Relaxed structures from a DFT study of interstitial Hf at the 90° Shockley partial in Si (Fd-3m)

They can include metastable forms and reference structures, such as a clean host or a free molecule. Learned potentials proposed many of the starting structures, and made any amorphous part.

The defect in the dipole's cell (HfSi576, charge +2), relaxed in r2SCAN:
577
Lattice="18.8602 -18.9094 0.0129 21.0645 18.9094 -0.0214 0 0 15.3992" pbc="T T T"
Si 19.663 -16.148 0.039
Si 21.847 -15.344 0.03
Si 15.079 -12.984 0.03
Si 21.746 -12.988 0.02
Si 17.301 -12.194 0.026
Si 23.93 -12.16 0.015
Si 10.546 -9.845 0.028
Si 17.264 -9.831 0.019
Si 23.9 -9.819 0.008
Si 12.785 -9.046 0.006
Si 19.49 -9.049 0.014
Si 19.516 -6.689 0.011
Si 8.257 -5.881 0.016
Si 15.069 -5.892 0.008
Si 21.743 -5.902 0.005
Si 28.338 -5.939 0.013
Si 28.378 -3.593 0.02
Si 8.184 -3.509 0.004
Si 15.165 -3.527 0.005
Si 21.843 -3.543 0.003
Si 3.684 -2.761 0.028
Si 17.438 -2.753 0.003
Si 17.735 -0.404 0.011
Si 36.734 -0.415 -0.005
Si 34.525 0.396 0.007
Si 34.025 2.723 0.042
Si 7.343 2.789 0.006
Si 20.253 2.753 0.003
Si 13.746 2.894 0.015
Si 22.502 3.548 0.003
Si 15.955 3.606 0.003
Si 36.239 3.564 0.023
Si 29.361 5.843 0.015
Si 16.015 5.941 0.003
Si 22.611 5.906 0.002
Si 18.223 6.718 -0.001
Si 24.854 6.681 0.007
Si 31.602 6.667 0.026
Si 24.888 9.048 0.005
Si 18.243 9.067 -0.001
Si 13.848 9.821 0.015
Si 20.454 9.848 0
Si 27.124 9.828 0.015
Si 13.827 12.154 0.042
Si 20.423 12.202 0.002
Si 27.102 12.205 0.004
Si 16.018 12.942 -0.012
Si 22.631 12.991 0.001
Si 22.54 15.349 0.004
Si 18.109 16.13 0.002
Si 30.597 -2.876 0.128
Si 3.371 -0.4 0.099
Si 1.116 0.401 0.064
Si 7.631 0.426 0.079
Si 29.31 3.442 0.052
Si 13.35 0.613 0.263
Si 31.155 -0.653 0.683
Si 11.138 0.615 1.256
Si 33.342 -0.61 1.73
Si 11.719 -3.422 1.809
Si 10.581 2.866 1.76
Si 18.428 -12.985 1.948
Si 25.027 -12.961 1.925
Si 20.635 -12.196 1.942
Si 13.894 -9.855 1.938
Si 20.597 -9.84 1.935
Si 27.185 -9.824 1.903
Si 16.134 -9.058 1.945
Si 29.403 -9.104 1.919
Si 22.805 -9.043 1.933
Si 29.396 -6.785 1.922
Si 16.164 -6.682 1.944
Si 22.828 -6.693 1.928
Si 9.433 -6.629 1.937
Si 18.411 -5.905 1.937
Si 25.043 -5.914 1.918
Si 11.686 -5.82 1.874
Si 25.128 -3.562 1.917
Si 18.512 -3.541 1.937
Si 33.749 -2.902 1.935
Si 27.344 -2.792 1.941
Si 14.056 -2.699 1.91
Si 20.761 -2.749 1.924
Si 21.038 -0.398 1.909
Si 27.578 -0.433 1.859
Si 23.309 0.393 1.859
Si 37.72 0.405 1.942
Si 23.613 2.741 1.913
Si 4.085 2.759 1.945
Si 16.966 2.759 1.935
Si 32.73 3.402 1.946
Si 25.905 3.495 1.914
Si 6.234 3.607 1.911
Si 19.19 3.554 1.932
Si 12.714 3.729 1.92
Si 32.722 5.815 1.937
Si 19.292 5.911 1.928
Si 25.982 5.871 1.919
Si 12.736 6.035 1.927
Si 14.95 6.736 1.928
Si 21.518 6.7 1.929
Si 8.344 6.764 1.861
Si 28.265 9.033 1.937
Si 14.954 9.062 1.935
Si 21.552 9.059 1.929
Si 23.777 9.845 1.93
Si 17.15 9.851 1.927
Si 17.116 12.194 1.929
Si 23.754 12.21 1.931
Si 19.308 12.987 1.927
Si 25.978 13.005 1.933
Si 19.213 15.337 1.927
Si 21.399 16.141 1.925
Si 21.09 18.499 1.943
Si 16.333 -16.145 1.958
Si 18.534 -15.341 1.955
Si 13.9 -12.246 1.951
Si 9.427 -9.031 1.954
Si 31.59 -6.027 2.003
Si 4.835 -3.538 1.958
Si 7.058 -2.708 1.964
Si 14.53 -0.371 2.01
Si 4.488 0.413 2.02
Si 16.748 0.404 1.96
Si 30.385 2.645 2.016
Si 28.242 6.633 1.958
Si 31.577 -3.704 2.064
Si 6.799 -0.342 2.118
Si 29.769 0.345 2.255
Si 11.236 -0.342 3.465
Si 34.263 0.342 3.725
Si 9.473 3.68 3.696
Si 26.085 -9.078 3.834
Si 26.083 -6.751 3.841
Si 12.792 -6.627 3.829
Si 28.297 -6.055 3.84
Si 28.318 -3.75 3.841
Si 21.836 -3.551 3.844
Si 24.06 -2.762 3.834
Si 10.66 -2.649 3.758
Si 24.285 -0.408 3.816
Si 36.57 -0.419 3.807
Si 26.502 0.367 3.766
Si 33.995 2.707 3.837
Si 13.686 2.783 3.827
Si 22.523 3.542 3.843
Si 36.216 3.539 3.847
Si 22.626 5.905 3.847
Si 9.451 6.004 3.762
Si 24.873 6.683 3.845
Si 11.643 6.768 3.848
Si 24.909 9.059 3.848
Si 18.104 16.143 3.848
Si 19.651 -16.148 3.88
Si 21.837 -15.343 3.877
Si 15.069 -13.006 3.867
Si 21.735 -12.994 3.867
Si 17.292 -12.209 3.868
Si 23.927 -12.198 3.859
Si 10.547 -9.863 3.87
Si 23.886 -9.856 3.854
Si 17.263 -9.845 3.863
Si 19.487 -9.059 3.859
Si 12.776 -9.026 3.854
Si 19.516 -6.7 3.856
Si 15.054 -5.867 3.867
Si 21.739 -5.906 3.851
Si 8.322 -5.805 3.873
Si 34.811 -3.611 3.89
Si 15.126 -3.49 3.871
Si 8.312 -3.389 3.861
Si 3.653 -2.769 3.873
Si 17.419 -2.74 3.865
Si 3.331 -0.409 3.885
Si 17.723 -0.391 3.921
Si 1.094 0.402 3.871
Si 13.432 0.426 3.902
Si 19.995 0.4 3.87
Si 26.978 2.694 3.868
Si 20.27 2.752 3.852
Si 7.3 2.89 3.861
Si 15.902 3.556 3.855
Si 29.355 5.827 3.908
Si 15.991 5.908 3.855
Si 31.604 6.645 3.865
Si 18.203 6.698 3.853
Si 11.636 9.086 3.851
Si 18.231 9.05 3.854
Si 13.855 9.804 3.866
Si 20.441 9.841 3.854
Si 27.149 9.855 3.858
Si 13.842 12.124 3.891
Si 20.409 12.197 3.855
Si 27.147 12.249 3.852
Si 16.014 12.957 3.863
Si 22.616 12.985 3.853
Si 22.516 15.341 3.852
Si 30.454 -2.892 3.982
Si 29.308 3.432 3.956
Si 7.71 0.601 4.13
Si 29.884 -0.64 4.421
Si 9.912 0.606 5.128
Si 27.7 -0.632 5.494
Si 10.449 2.851 5.63
Si 11.71 -3.434 5.743
Si 27.275 -2.911 5.737
Si 33.402 -0.427 5.743
Si 37.668 0.392 5.745
Si 8.356 6.741 5.712
Si 16.305 -16.156 5.794
Si 18.513 -15.355 5.801
Si 18.414 -12.997 5.796
Si 25.023 -12.949 5.797
Si 13.943 -12.2 5.79
Si 20.623 -12.209 5.792
Si 20.584 -9.854 5.787
Si 13.916 -9.825 5.776
Si 27.189 -9.837 5.754
Si 9.431 -9.052 5.8
Si 22.791 -9.064 5.778
Si 29.395 -9.077 5.785
Si 16.152 -9.044 5.786
Si 29.387 -6.757 5.787
Si 16.179 -6.678 5.78
Si 22.807 -6.718 5.776
Si 9.435 -6.648 5.794
Si 25.016 -5.952 5.765
Si 31.595 -6.027 5.816
Si 18.424 -5.904 5.781
Si 11.681 -5.832 5.769
Si 31.571 -3.712 5.846
Si 4.82 -3.554 5.785
Si 25.068 -3.616 5.76
Si 18.529 -3.545 5.778
Si 20.778 -2.75 5.774
Si 33.685 -2.789 5.786
Si 7.028 -2.71 5.776
Si 14.017 -2.694 5.82
Si 21.064 -0.401 5.789
Si 4.324 0.406 5.829
Si 16.589 0.409 5.844
Si 23.305 0.403 5.768
Si 30.639 2.68 5.842
Si 4.083 2.77 5.788
Si 16.954 2.751 5.782
Si 23.599 2.751 5.778
Si 19.187 3.543 5.774
Si 25.875 3.525 5.776
Si 32.858 3.522 5.784
Si 6.24 3.627 5.803
Si 12.661 3.584 5.754
Si 12.703 5.929 5.76
Si 19.291 5.903 5.775
Si 25.971 5.891 5.78
Si 32.787 5.889 5.782
Si 14.915 6.696 5.781
Si 21.519 6.69 5.772
Si 28.228 6.658 5.808
Si 14.934 9.036 5.793
Si 28.26 9.046 5.792
Si 21.552 9.05 5.774
Si 17.135 9.833 5.782
Si 23.778 9.834 5.773
Si 17.107 12.18 5.787
Si 23.75 12.198 5.772
Si 19.298 12.991 5.777
Si 25.971 12.991 5.774
Si 19.207 15.347 5.779
Si 21.397 16.146 5.778
Si 21.085 18.507 5.769
Si 6.531 -0.376 5.888
Si 14.266 -0.333 5.948
Si 31.191 0.368 6.02
Si 9.816 -0.374 7.313
Si 26.792 0.319 7.519
Si 10.408 -2.682 7.6
Si 24.457 -0.418 7.635
Si 9.467 3.674 7.588
Si 9.442 5.997 7.64
Si 19.65 -16.151 7.723
Si 21.836 -15.349 7.724
Si 15.078 -12.986 7.72
Si 21.738 -12.995 7.716
Si 17.3 -12.195 7.723
Si 23.922 -12.17 7.713
Si 10.554 -9.869 7.73
Si 17.264 -9.832 7.716
Si 23.888 -9.832 7.706
Si 12.787 -9.053 7.705
Si 26.093 -9.061 7.68
Si 19.489 -9.05 7.713
Si 12.814 -6.666 7.68
Si 19.516 -6.69 7.711
Si 26.1 -6.728 7.69
Si 28.307 -5.98 7.708
Si 8.258 -5.883 7.714
Si 15.07 -5.895 7.708
Si 21.744 -5.903 7.704
Si 28.318 -3.65 7.694
Si 34.771 -3.583 7.712
Si 8.185 -3.51 7.703
Si 15.166 -3.529 7.705
Si 21.846 -3.544 7.703
Si 3.683 -2.76 7.724
Si 17.44 -2.755 7.703
Si 24.083 -2.758 7.689
Si 17.738 -0.406 7.712
Si 36.668 -0.416 7.701
Si 1.095 0.397 7.736
Si 19.977 0.401 7.692
Si 34.441 0.371 7.675
Si 27.024 2.679 7.663
Si 34.036 2.707 7.697
Si 7.343 2.789 7.704
Si 20.256 2.75 7.703
Si 13.745 2.895 7.715
Si 29.337 3.423 7.697
Si 22.506 3.546 7.7
Si 15.953 3.607 7.704
Si 36.238 3.563 7.706
Si 29.369 5.827 7.724
Si 16.014 5.942 7.705
Si 22.613 5.904 7.701
Si 31.616 6.631 7.713
Si 11.646 6.738 7.679
Si 18.222 6.717 7.7
Si 24.857 6.679 7.703
Si 24.89 9.046 7.704
Si 11.64 9.06 7.684
Si 18.243 9.064 7.703
Si 13.845 9.824 7.717
Si 27.125 9.827 7.714
Si 20.452 9.851 7.698
Si 13.818 12.157 7.742
Si 20.421 12.206 7.697
Si 27.103 12.204 7.704
Si 15.998 12.977 7.702
Si 22.63 12.994 7.698
Si 22.539 15.352 7.696
Si 18.086 16.136 7.701
Si 30.517 -2.954 7.775
Si 3.358 -0.4 7.787
Si 7.633 0.427 7.776
Si 13.349 0.614 7.962
Si 31.003 -0.713 8.093
Si 11.137 0.616 8.956
Si 33.021 -0.493 9.333
Si 11.719 -3.423 9.508
Si 10.58 2.867 9.46
Si 16.35 -16.148 9.63
Si 18.431 -12.982 9.644
Si 25.025 -12.962 9.624
Si 13.909 -12.257 9.649
Si 20.638 -12.195 9.641
Si 13.893 -9.86 9.639
Si 20.598 -9.84 9.635
Si 27.183 -9.824 9.603
Si 16.135 -9.062 9.644
Si 29.401 -9.102 9.62
Si 9.428 -9.037 9.646
Si 22.806 -9.044 9.634
Si 29.39 -6.784 9.621
Si 16.164 -6.684 9.644
Si 22.827 -6.694 9.629
Si 9.434 -6.633 9.634
Si 18.412 -5.907 9.637
Si 25.044 -5.919 9.619
Si 11.686 -5.822 9.573
Si 25.125 -3.566 9.619
Si 18.514 -3.543 9.638
Si 20.766 -2.751 9.625
Si 27.349 -2.815 9.638
Si 33.672 -2.768 9.625
Si 14.056 -2.7 9.608
Si 27.579 -0.453 9.59
Si 21.045 -0.4 9.61
Si 23.321 0.389 9.556
Si 37.738 0.406 9.603
Si 23.614 2.739 9.612
Si 4.081 2.759 9.639
Si 16.965 2.757 9.633
Si 32.781 3.368 9.631
Si 25.907 3.492 9.603
Si 6.232 3.606 9.608
Si 19.19 3.551 9.629
Si 12.713 3.731 9.62
Si 19.293 5.907 9.626
Si 25.982 5.869 9.617
Si 12.735 6.038 9.627
Si 14.949 6.741 9.63
Si 21.517 6.7 9.625
Si 8.343 6.763 9.561
Si 28.266 9.032 9.638
Si 14.951 9.068 9.637
Si 21.552 9.06 9.625
Si 23.777 9.847 9.625
Si 17.147 9.857 9.626
Si 17.11 12.203 9.622
Si 23.755 12.211 9.626
Si 19.307 12.986 9.622
Si 25.978 13.007 9.629
Si 19.217 15.336 9.61
Si 21.403 16.139 9.62
Si 21.105 18.498 9.632
Si 18.547 -15.337 9.651
Si 31.581 -6.013 9.7
Si 31.548 -3.687 9.731
Si 4.835 -3.536 9.653
Si 7.058 -2.707 9.661
Si 14.529 -0.372 9.708
Si 4.485 0.413 9.708
Si 16.745 0.403 9.658
Si 30.361 2.637 9.714
Si 32.726 5.805 9.659
Si 28.242 6.629 9.652
Si 6.797 -0.34 9.812
Si 29.836 0.255 9.871
Si 11.234 -0.342 11.164
Hf 32.112 1.045 11.399
Si 9.472 3.682 11.396
Si 26.088 -9.075 11.536
Si 26.085 -6.748 11.545
Si 12.791 -6.627 11.529
Si 28.302 -6.055 11.546
Si 21.84 -3.55 11.548
Si 34.791 -3.566 11.536
Si 24.068 -2.763 11.541
Si 10.659 -2.648 11.456
Si 24.284 -0.411 11.522
Si 36.749 -0.444 11.537
Si 26.504 0.37 11.477
Si 13.686 2.783 11.525
Si 20.267 2.751 11.55
Si 22.518 3.544 11.538
Si 22.623 5.907 11.543
Si 9.452 6.007 11.463
Si 18.204 6.695 11.549
Si 24.869 6.686 11.54
Si 11.644 6.772 11.549
Si 18.232 9.047 11.546
Si 24.907 9.062 11.544
Si 20.412 12.195 11.548
Si 27.146 12.253 11.549
Si 16.008 12.986 11.545
Si 22.62 12.984 11.549
Si 22.523 15.34 11.547
Si 18.119 16.109 11.547
Si 19.659 -16.146 11.579
Si 21.844 -15.341 11.576
Si 15.085 -12.986 11.573
Si 21.739 -12.991 11.567
Si 17.311 -12.201 11.571
Si 23.93 -12.195 11.559
Si 10.544 -9.856 11.569
Si 23.889 -9.853 11.555
Si 17.268 -9.838 11.565
Si 19.493 -9.056 11.561
Si 12.776 -9.028 11.553
Si 19.518 -6.697 11.557
Si 15.053 -5.868 11.566
Si 21.743 -5.905 11.553
Si 8.321 -5.802 11.568
Si 28.313 -3.75 11.552
Si 15.125 -3.491 11.57
Si 8.311 -3.388 11.558
Si 3.658 -2.768 11.57
Si 17.418 -2.741 11.564
Si 3.343 -0.407 11.579
Si 17.719 -0.392 11.617
Si 34.529 0.347 11.558
Si 1.112 0.405 11.561
Si 13.431 0.426 11.6
Si 19.99 0.4 11.565
Si 26.955 2.695 11.571
Si 34.103 2.816 11.629
Si 7.299 2.892 11.559
Si 15.901 3.556 11.553
Si 36.334 3.562 11.56
Si 29.351 5.833 11.606
Si 15.991 5.908 11.553
Si 31.598 6.649 11.57
Si 11.638 9.092 11.552
Si 13.855 9.82 11.567
Si 20.442 9.84 11.55
Si 27.146 9.86 11.554
Si 13.838 12.146 11.589
Si 30.46 -2.912 11.683
Si 29.288 3.421 11.661
Si 7.707 0.602 11.828
Si 29.907 -0.669 12.175
Si 9.91 0.606 12.827
Si 27.69 -0.603 13.225
Si 10.448 2.85 13.329
Si 11.708 -3.432 13.441
Si 8.36 6.747 13.413
Si 16.347 -16.153 13.533
Si 18.546 -15.344 13.511
Si 18.427 -12.988 13.502
Si 25.026 -12.944 13.497
Si 13.947 -12.199 13.499
Si 20.635 -12.201 13.495
Si 13.915 -9.822 13.478
Si 20.591 -9.846 13.489
Si 27.196 -9.829 13.456
Si 22.8 -9.056 13.479
Si 29.402 -9.067 13.488
Si 9.425 -9.042 13.497
Si 16.153 -9.044 13.487
Si 16.178 -6.677 13.481
Si 22.816 -6.709 13.479
Si 29.399 -6.744 13.493
Si 9.431 -6.641 13.491
Si 31.605 -6.002 13.526
Si 18.423 -5.904 13.481
Si 25.028 -5.941 13.47
Si 11.679 -5.829 13.467
Si 4.82 -3.553 13.486
Si 25.086 -3.602 13.47
Si 18.526 -3.545 13.477
Si 27.303 -2.894 13.458
Si 33.724 -2.796 13.475
Si 7.028 -2.709 13.475
Si 14.016 -2.694 13.518
Si 20.775 -2.75 13.474
Si 21.051 -0.4 13.484
Si 33.506 -0.429 13.516
Si 4.324 0.408 13.532
Si 16.587 0.409 13.542
Si 23.286 0.406 13.463
Si 37.77 0.407 13.477
Si 4.086 2.772 13.49
Si 16.953 2.751 13.48
Si 23.586 2.755 13.475
Si 19.186 3.544 13.472
Si 25.857 3.535 13.477
Si 6.242 3.63 13.504
Si 12.661 3.583 13.453
Si 32.853 3.561 13.523
Si 12.704 5.928 13.458
Si 19.291 5.904 13.472
Si 25.962 5.899 13.476
Si 32.771 5.932 13.498
Si 14.915 6.697 13.478
Si 21.519 6.691 13.47
Si 28.218 6.664 13.505
Si 14.936 9.038 13.488
Si 21.552 9.051 13.472
Si 28.255 9.052 13.485
Si 17.138 9.831 13.468
Si 23.777 9.834 13.472
Si 17.112 12.178 13.461
Si 23.75 12.198 13.471
Si 19.307 12.98 13.476
Si 25.971 12.992 13.473
Si 19.223 15.334 13.482
Si 21.411 16.141 13.477
Si 21.154 18.507 13.481
Si 31.59 -3.674 13.569
Si 6.531 -0.375 13.588
Si 14.265 -0.333 13.646
Si 30.621 2.703 13.571
Si 31.237 0.354 13.896
Si 9.815 -0.374 15.013
Si 26.745 0.339 15.23
Si 10.408 -2.681 15.3
Si 24.428 -0.413 15.327
Si 9.467 3.673 15.288
Si 9.443 5.996 15.339
Si 26.107 -9.04 15.381
Si 12.813 -6.661 15.379
Si 26.124 -6.701 15.393
Si 34.813 -3.631 15.39
Si 24.078 -2.755 15.391
Si 19.971 0.403 15.391
Si 27.005 2.695 15.358
Si 11.647 6.736 15.378
Si 11.643 9.058 15.383
